According to r2SCAN+rVV10, InZr4Se8 (R-3m) has a nearest neighbours (Zr–Se) of 2.69 Å and a nearest neighbours (In–Se) of 2.98 Å.
At the r2SCAN+rVV10 level, PbHfCl6 (P-31c) shows a nearest neighbours (Hf–Cl) of 2.46 Å and a nearest neighbours (Pb–Cl) of 2.87 Å.
At the DFT-r2SCAN level, LaMgPd (Pnma) shows a nearest neighbours (Mg–Pd) of 2.84 Å and a nearest neighbours (La–Pd) of 3.05 Å.
According to DFT-r2SCAN, NiPtGa4 (P4/mmm) has a nearest neighbours (Ni–Ga) of 2.44 Å and a nearest neighbours (Pt–Ga) of 2.57 Å.
At the DFT-r2SCAN level, Cu5GaGe (Cmcm) shows a nearest neighbours (Cu–Ge) of 2.42 Å and a nearest neighbours (Cu–Ga) of 2.45 Å.
At the DFT-r2SCAN level, La7Sn3C2 (Cmmm) shows a nearest neighbours (La–C) of 2.49 Å and a nearest neighbours (La–Sn) of 3.37 Å.
At the r2SCAN+rVV10 level, C6H18Cl2N6Pt (P2_1/c) shows a nearest neighbours (N–H) of 1.01 Å, a nearest neighbours (C–H) of 1.09 Å, a nearest neighbours (C–N) of 1.32 Å, a nearest neighbours (Pt–N) of 2.02 Å and a nearest neighbours (Pt–Cl) of 2.30 Å.
At the DFT-r2SCAN level, LaAsO4 (I4_1/a) shows a nearest neighbours (As–O) of 1.70 Å and a nearest neighbours (La–O) of 2.51 Å.
According to DFT-r2SCAN, SrLa14Mg (P4/mmm) has a nearest neighbours (La–La) of 3.56 Å, a nearest neighbours (La–Mg) of 3.65 Å and a nearest neighbours (Sr–La) of 3.76 Å.
According to r2SCAN+rVV10, VSbSe (C2/m) has a nearest neighbours (V–Se) of 2.43 Å and a nearest neighbours (V–Sb) of 2.80 Å.
According to r2SCAN+rVV10, K2YUS4 (P2/m) has a nearest neighbours (Y–S) of 2.77 Å, a nearest neighbours (U–S) of 2.81 Å and a nearest neighbours (K–S) of 3.15 Å.
According to DFT-r2SCAN, Hf2GeSi (P21/m) has a nearest neighbours (Ge–Si) of 2.51 Å and a nearest neighbours (Hf–Si) of 2.67 Å.